With r2SCAN meta-GGA, we obtain for Al1 Ge1 Mg4 Pt2 (No. 187) a density of electronic states at εF of 0.15 per eV per atom.